DFT results

According to GGA-PBEsol, HgSiBi2 [P3m1] (at 4.5 GPa) has a cell volume per atom of 31 Å³/atom.
According to GGA-PBE, IrAg2NiAl4 [Pmm2] has a near-Fermi-level density of states (DOS, window half-width ≈ 0.2 eV) of 0.320 states/eV per atom.